Simulation summary

| crystal | symmetry | case | theory | remark | result |
|---|---|---|---|---|---|
| pyrite-type ZnSe<sub>2</sub> | - | - | DFT-PBEsol | - | volume per atom 20 Å³ per atom |
| rock-salt CdO | - | B<sub>i</sub> | DFT-r2SCAN | - | binding energy of an extra boron atom to the host lattice -0.51 eV; change in cell volume induced by one extra boron atom 26.5 Å^3; change in total magnetization of the cell upon insertion of one B atom 0.00 μ_B |
| RbKCl<sub>2</sub> | R-3m, no. 166 | - | DFT-r2SCAN | - | magnetic moment 0.0 μB per atom |
| Ba6IrO2 | C2/c | - | r2SCAN+rVV10 | - | computed bandgap 0.0 eV |
| Hf2InC MAX phase | P63/mmc | (0001) surface | the study of a molecule's splitting in DFT (r2SCAN, on a path from the gas that only a learned potential relaxed) | on the Hf side of (0001) | activation barrier E<sub>a</sub> for dissociative adsorption of H<sub>2</sub>O(g) calculated with the r2SCAN functional 0.00 eV |
| Zr<sub>3</sub>Cu<sub>4</sub>Ge<sub>2</sub> | P-62m, no. 189 | - | r2SCAN+rVV10 | - | shear modulus 82 GPa; modulus of elasticity in tension 207 GPa |
| CoNi7Si8 | Pm | - | DFT-r2SCAN | - | volume per atom 12 Å³ per atom |
| ZrMoO4 | P2/c | - | r2SCAN+rVV10 | - | computed bandgap 0.2 eV |